Simulation summary

DFT-PBEsol predicts that substitutional indium on the aluminum site (In$_\text{Al}$) (site 4 of 5) in ordered Ga$_{0.375}$Al$_{0.625}$P$_{0.25}$As$_{0.75}$ in R3m (1-in-15 replacement) has a substitution energy of 0.63 eV. PET-OMat-S (machine-learned potential) gives substitutional silicon on the carbon site (Si$_\text{C}$) (next to 3 Ta and 3 V) in titanium tantalum vanadium carbide (TiTa$_2$VC$_3$) in R3m (1-in-12 replacement) a substitution energy of 2.07 eV. PBEsol+DMFT predicts that intermetallic RuCo$_2$Al (110) in Fm$\bar{3}$m (6.1 Å thick film) has a largest lasting moment of a d shell in the paramagnet of 1.011 μB, a largest instantaneous moment of a d shell of 1.633 μB and a mass enhancement of the quasiparticles of 2.391. DFT-r2SCAN predicts that substitutional yttrium on the molybdenum site (Y$_\text{Mo}$) (12-fold site) in molybdenum boride (Mo$_3$B$_2$) in P4/mbm (4.17% Y substitution) has a density of states within about 0.4 eV of the Fermi level of 0.486 states/eV per atom.